DFT results

[r2SCAN ΔSCF on r2SCAN+rVV10 geometries] adsorbate-free Ru (0001) facet, surface Ru atom (bonded to 9 Ru, and to N of the adsorbate; 0.1 Å above the adsorbate-free surface's top heavy atom) beside intact adsorbed trimethyl(pyrrolidino)silane, 0.99 nm⁻² coverage (remark: its lab check passed, but had no case like this): core-level Ru 3d5/2 binding energy (from the Fermi level, calibrated to one measured line) = 279.74 eV, core-level Ru 3d5/2 binding-energy shift (relative to the substrate's own line) = -0.25 eV, initial-state part of the Ru 3d5/2 shift (relative to the substrate's own line) = -0.20 eV, final-state (screening) part of the Ru 3d5/2 shift (relative to the substrate's own line) = -0.05 eV
[RPBE ΔSCF on r2SCAN+rVV10 geometries] bare RuAl(110), surface Ru atom (bonded to 6 Al and 4 Ru, and to Br of the adsorbate; level with the adsorbate-free surface's top heavy atom; one of 3 alike) beside reacted SiBr4 (split into BrSi (on Ru), 2 × Br (on Al and Ru) and Br (on Ru)), coverage 1.00 per nm² (remark: its lab check passed, but had no case like this; its calibration, in a metal, may not carry over; other products may be lower): core-level Ru 3d5/2 binding energy (from the Fermi level, calibrated to one measured line) = 278.76 eV